First-principles data

Q: What does DFT (r2SCAN) give for an O vacancy with 2 N in place of 2 O beside it near the interface of amorphous HfO2 on amorphous In2O3 (2.4 Å into the amorphous In2O3 from interface 1) (remark: one site in one model; the glass itself may hold the carrier; a nearby site is lower; a lower state of another sort isn't counted; includes a wider rearrangement of the stack; the same calculation in HSE06 missed its lab check)?
A: The E(+2/0) − E_V, with E_V of amorphous In₂O₃ is 0.63 eV.